Calculations on Rh on C's site in 3C-SiC [F-43m] (charge +1) with PBEsol (partly with r²SCAN force constants) + T-matrix (remark: not checked against measurements; the defect's scattering is probably a little low; a charged defect's resonance can depend on the cell's size; from a small supercell, whose images affect the defect strongly) yield a f_res,min from the phonon scattering phase shifts, sharp or broad resonance of 2.8 THz. Calculations on O_i point defect near the interface of a-Al2O3 on a-InGaZnO4 (4.4 Å into the amorphous InGaZnO4 from interface 1, bonded to 2 O at charge +2, bonded to 2 Ga + 1 Zn at charge -2) with HSE (remark: one site in one model; its depth differs with its charge) yield a net spin moment of the cell at charge +1 of 1 Bohr magnetons, a shortest bond length of the O atom, to O, charge state +1 of 1.298 Å, an IAO partial charge on O (charge state +1) of -0.22 e and a max. Hirshfeld spin per atom (O, q = +1) of 0.49 Bohr magnetons. With PBEsol on HSE06 geometries, we obtain for a Zn dopant on a Ga site next to a Ca dopant on a Ga site (ZnGa–CaGa) in wurtzite GaN [P6_3mc, hexagonal] (charge -1, spin 1/2, about Cs symmetry, nucleus: Ga with 4 N at 1.91 to 1.96 Å, 3.42 Å from the atom with the most spin, mean of 2 alike) a C_Q(⁶⁹Ga) of -10.7 MHz and a Voronoi spin population of the atom of -0.001 electrons. Calculations on N diffusion from a deeper to a shallower site at Si/Ti-terminated TiSi(210) (axes b < c < a, the most weakly bound atom of an adsorbed layer of 5.1 N atoms/nm² (5 per cell), with the others left on the surface, from its most stable site up to 2.15 Å deep to that on the surface) with rev-vdW-DF2 + harmonic transition-state theory (remark: not checked against measurements) yield a log₁₀ k (T = 200 °C, k in s⁻¹) of 3.9, a log₁₀ k (T = 300 °C, k in s⁻¹) of 5.5 and a log₁₀ k (T = 400 °C, k in s⁻¹) of 6.6.